DFT results

| Formula | Case | Functional | Remark | Enthalpy relative to the separated reactants at 298 K [kJ/mol] |
|---|---|---|---|---|
| product complex for the gas-phase protonolysis reaction Co(CH$_2$CHCH$_2$)(CO)$_3$ + HI → CoI(CO)$_3$ + CH$_3$CHCH$_2$ | spin-zero state | PW6B95-D3(BJ)//ωB97X-D3(BJ) | not checked against measurements | -100.7 |
| product complex of the gas-phase reaction MoH2Cp2 + Si(NH2)4 → MoH2(NH2)Cp + Si(NH2)3(cyclo[CHCHCHCHCH]) | singlet; second reactant: a molecular model of an amino group; surface modeled: silicon nitride | PBE0-D3(BJ)//ωB97X-D3(BJ) | not checked against measurements | 172.7 |
| product complex for the gas-phase ligand-exchange reaction BBr$_3$ + Al(CH$_3$)$_2$Cl → BBr$_2$Cl + Al(CH$_3$)$_2$Br | spin-zero state | ωB97M-V//ωB97X-D3(BJ) | not checked against measurements | -43.2 |
| reactant complex of the gas-phase oxidative addition Rh(C2H4)Cp + SiHCl3 → RhH(SiCl3)(C2H4)Cp | spin-zero state | ωB97M-V//ωB97X-D3(BJ) | not checked against measurements | -57.9 |
| product complex of the gas-phase protolysis Rh(cod)Cp + HBr → Rh(cod)Br + CpH | singlet; cod: 1,5-cyclooctadiene | PBE0-D3(BJ)//ωB97X-D3(BJ) | not checked against measurements | -23.8 |
| product complex of the gas-phase protolysis Cu(dmap)2 + HCOOH → Cu(HCOO)(dmap) + Hdmap | doublet; Hdmap: 1-dimethylamino-2-propanol, dmap: 1-dimethylamino-2-propoxide | PBE0-D3(BJ)//ωB97X-D3(BJ) | not checked against measurements | -105.0 |
| reactant complex of the gas-phase abstraction Ni(dmap)2 + CH3 → Ni(CH3N(CH2)CH2CH(CH3)O)(dmap) + CH4 | doublet; dmap: 1-dimethylamino-2-propoxide | PBE0-D3(BJ)//ωB97X-D3(BJ) | not checked against measurements | -10.7 |
| entrance-channel complex of the gas-phase MoO$_2$I$_2$ + Al(C$_2$H$_5$)$_3$ → MoO$_2$(C$_2$H$_5$)I + Al(C$_2$H$_5$)$_2$I exchange reaction | spin-zero state | PW6B95-D3(BJ)//ωB97X-D3(BJ) | not checked against measurements | -65.2 |
| reactant complex of the gas-phase ligand exchange Co(tmeda)Cl2 + Al(CH3)3 → Co(tmeda)(CH3)Cl + Al(CH3)2Cl | quartet; tmeda: tetramethylethylenediamine | r2SCAN-D4//ωB97X-D3(BJ) | not checked against measurements | -72.7 |
| prereaction complex for the ligand exchange RhCl3(g) + SiH2I2(g) → RhCl2I(g) + SiH2ClI(g) | singlet state | r2SCAN-D4//ωB97X-D3(BJ) | not checked against measurements; a ground state's spin is unsure | -86.0 |
| entrance-channel complex of the gas-phase AlH(CH$_3$)$_2$ + SiH(CH$_3$)$_3$ → AlH$_2$(CH$_3$) + Si(CH$_3$)$_4$ exchange reaction | spin-zero state | ωB97M-V//ωB97X-D3(BJ) | not checked against measurements | -33.3 |
| the reactant complex of the gas-phase protolysis Sc(Me-amd)3 + CH3OH → Sc(Me-amd)2(CH3O) + HMe-amd | singlet; HMe-amd: N,N'-dimethylacetamidine, Me-amd: N,N'-dimethylacetamidinate | ωB97M-V//ωB97X-D3(BJ) | not checked against measurements | -52.8 |